Calculated properties

* ZrTiVN₃ (P3m1), carbon-for-nitrogen substitution (C(N)) (next to 3 Ti and 3 V), 1 in 12: DFT-PBEsol substitution energy E_sub 1.41 eV
* RbAgO2 (C2/c), (100) surface, 13.1 Å film: vdW-DF-C09 IP 3.82 eV
* Hf₃Zr₂TaN₆ (P3m1), oxygen-for-nitrogen substitution (O(N)) (site 5 of 6), 1 in 24: DFT-PBEsol substitution energy E_sub -0.81 eV
* Zr₃NbN₄ (R3̄m), (112̄0) slab, 6.4 Å film: DFT-HSE06 (remark: doubtful: it includes the strain energy of another functional's geometry) specific surface energy 2.74 J/m2
* K2TlBr3 (Immm): DFT-r2SCAN volume per atom 36.5 Å³/atom
* Zr4RuRh (P4/mmm), (101) surface, 6.2 Å film: DFT-r2SCAN specific surface energy 1.95 J/m2
* AlIn₅Sb₆ (P31m): DFT-r2SCAN bulk modulus K 46 GPa
* W₇Mo₅ (Cmmm), neutral tungsten on the molybdenum site (W(Mo)) (site 3 of 3), 24-atom cell, W-rich: PET-OMAD-S (machine-learned potential) energy of formation -0.01 eV
* WCr₂BiO₈ (Cmmm): DFT-HSE06 average DOS within approximately ±0.4 eV of the Fermi level 0.096 states/eV per atom, degree of spin polarisation around EF 28.81 %, maximum local spin moment 2.494 Bohr magnetons
* ScTi₂Ni₃ (P4/mmm): optB88-vdW average DOS within approximately ±0.4 eV of the Fermi level 1.094 states/eV per atom
* PoI₄ (P1̄), selenium-for-iodine substitution (Se(I)) (2-fold site), 1 in 24: rVV10 substitution energy E_sub 1.59 eV
* Ag2In (P-62m), Cd substituting for In (site 1 of 2), 1 in 9: PET-OMAD-S (machine-learned potential) substitution energy E_sub -0.07 eV
* Hf₄C₂AsSe (P6̄m2), (112̄0) slab, 8.5 Å film: DFT-HSE06 average DOS within approximately ±0.2 eV of the Fermi level 0.344 states/eV per atom
* TaWMo₂Se₈ (P6̄m2), bismuth-for-molybdenum substitution (Bi(Mo)), 1 in 6: DFT-PBEsol (remark: doubtful: it includes the strain energy of another functional's geometry) substitution energy E_sub 4.45 eV
* GaPb₅STe₅ (P1), close pair: DFT-HSE06 theoretical largest spacing between adjacent energy levels near the Fermi level 0.322 eV, theoretical energy gap between occupied and unoccupied states 0.322 eV
* Pb₄SnSe₄Te (R3̄m): DFT-PBEsol GH 29.16 GPa, polycrystalline Young's modulus (Hill) 73.64 GPa, elastic stiffness constant C11 89.11 GPa, elastic stiffness constant C12 25.58 GPa, elastic stiffness constant C13 40.83 GPa, elastic stiffness constant C33 73.17 GPa
* CaAuBi (Cmc2₁), neutral gold-site vacancy (V(Au)), 24-atom cell: r2SCAN+D3(BJ)-ATM (remark: doubtful: the average over energy may be far from the value at the Fermi level itself, and can even change the other way) average DOS within approximately ±0.4 eV of the Fermi level 0.154 states/eV per atom
* L10 NbIr, Bi on the Ir site, site fraction 1/16: DFT-PBEsol (remark: doubtful) substitution energy E_sub 1.72 eV
* FeCoGaSi (F4̄3m), (110) slab, 5.9 Å film: DFT-HSE06 (remark: doubtful: the cells may be in different spin or electronic states, so their differences needn't come from the stated change) electron work function 4.80 eV
* HgTl₄S₂ (P1̄), arsenic-for-sulfur substitution (As(S)), 1 in 10: DFT-PBEsol substitution energy E_sub 1.49 eV
* Ge3N4 (P31c), Na substituting for Ge (site 2 of 2), 1 in 12: DFT-PBEsol theoretical energy gap between occupied and unoccupied states 0.000 eV
* rhombohedral Bi, substitutional tin dopant (Sn(Bi)), 1 in 32: MN15-L (remark: doubtful) average DOS within approximately ±0.4 eV of the Fermi level 0.241 states/eV per atom
* NiAu4Ag (P4/mmm): EAM (force field) elastic stiffness constant C44 50.76 GPa, Poisson's ratio (Hill) 0.393, vL (polycrystal) 3.387 km s⁻¹, polycrystalline transverse sound velocity 1.421 km s⁻¹, ΘD (elastic) 190.0 K
* Ca₅Pt₂ (P1̄), yttrium-for-calcium substitution (Y(Ca)) (10-fold site), 1 in 20: DFT-r2SCAN substitution energy E_sub -0.05 eV